DFT results

Within LDA, FeCo2AlC in P4/mmm (+1% biaxial strain in the (100) plane) is found to have a total magnetic moment per atom of 0.13 μB per atom.
ZnRhF6 in R-3 (+2.4% biaxial strain in the (0001) plane) was studied in HSE06, where its total magnetic moment per atom equals 0.12 μB per atom.